First-principles data

Within DFT (LDA), the tantalum tungsten sulfide TaWS4 in No. 187 (on the lattice of TaWSe4) is found to have an electronic DOS in a window of about ±0.2 eV centered on the Fermi energy of 0.423 states/eV per atom.